| compound | symmetry | system | theory | remark | result |
|---|---|---|---|---|---|
| ScAlTeO<sub>6</sub> | P-31c, #163 | F<sub>O</sub> defect, at the defect's most favorable μ limit | r²SCAN with HSE06 band edges | further charges may be stable | formation energy with Fermi level at valence band top (charge +1) -1.78 eV; formation energy with Fermi level at valence band top (charge 0) 1.91 eV; formation energy with Fermi level at valence band top (charge -1) 5.42 eV |
| magnesium orthotellurate (Mg<sub>3</sub>TeO<sub>6</sub>) | R-3, #148 | Mn<sub>Mg</sub> defect | r²SCAN with HSE06 band edges | - | emission width at 300 K (hole capture at charge 0) 0.73 eV |
| Hf<sub>2</sub>MnZn(102) surface | P4/mmm, #123 | Hf-terminated, with MnZn beneath | r2SCAN | - | work function 4.15 eV |
| Ta<sub>2</sub>Pt<sub>3</sub>Se<sub>8</sub> | Pbam, #55 | V<sub>Ta</sub> defect | r²SCAN with HSE06 band edges | - | zero phonon line (hole capture at charge -1) 0.69 eV; relaxation energy (hole capture at charge -1) 0.09 eV; emission peak if radiative (hole capture at charge -1) 0.60 eV; emission width at 300 K (hole capture at charge -1) 0.16 eV |